Calculated properties

Within rev-vdW-DF2, BuOH adsorbed on bare Co(0001) (coverage 1.19 per nm², intact) is found to have a shortest adsorbate–surface O–Co distance of 2.13 angstrom.